Computed values

Formula	Symmetry	Case	Functional	Remark	Result
alpha-aluminum(III) oxide	R-3c	nearest-neighbor C_O–C_O pair, charge +2, atom: C with 1 C at 1.25 Å and 2 Al at 2.06 to 2.19 Å, part of the defect	r²SCAN ΔSCF	such values missed their lab check; less sure, as charge may have moved towards the hole	C 1s binding energy minus that of carbon substituting for aluminum in charge state +1 -5.66 eV; C 1s XPS shift due to final-state effects (referenced to carbon substituting for aluminum in the +1 charge state) -0.69 eV
wurtzite-type Al0.75Sc0.25N with magnesium substituted on 8.33% and titanium on 8.33% of the cation sites	-	fully relaxed Al28Sc12Ti4Mg4N48 supercell, one special quasi-random structure	r²SCAN+rVV10	-	effective coordination number of aluminum 3.9; mean bond distance of Al to its bonded neighbours 1.901 Å; effective coordination number of titanium 4.0; mean bond distance of Ti to its bonded neighbours 1.924 Å; effective coordination number of scandium 4.0; mean bond distance of Sc to its bonded neighbours 2.081 Å